First-principles data

A surface Ta atom (bonded to H and 3 N, and to O of the adsorbate; level with the adsorbate-free surface's top heavy atom; one of 2 alike) beside reacted EtOH (split into C2H5O (on Ta) and H (on Ta)) on bare θ-TaN(0001), ending in Ta (areal coverage of 1.12 per square nanometer) was studied in RPBE ΔSCF on r2SCAN+rVV10 geometries (remark: its lab check passed, but had no case like this; the surface is metastable, as it has a lower form; other products may be lower), where its core-level Ta 4f7/2 binding-energy shift (relative to the substrate's own line) equals -0.36 eV.